At the DFT (r2SCAN) level, As substituting for S in KInS [Cmcm, No. 63] (1/12 substitution) (remark: doubtful) shows a substitution energy of 2.04 eV.
According to DFT (r2SCAN), the (010) VCoGe surface [Pnma, No. 62] (5.5 Å thick) (remark: doubtful) has a mean distance to the nearest neighbour of 2.393 Å, a distance between the film's outermost nuclei of 4.199 Å and a shortest distance between two atoms of 2.306 Å.